First-principles data

1. Y12Ni6Te (Im-3): r2SCAN heat of formation -0.4 eV per atom
2. KTlSn2Cl6 (C2/c): r²SCAN+rVV10 heat of formation -1.4 eV per atom
3. Sc9InAl2 (P4/mmm): r2SCAN heat of formation -0.3 eV per atom
4. Sr2Ni2Cu15 (R-3m): r2SCAN heat of formation 0.0 eV per atom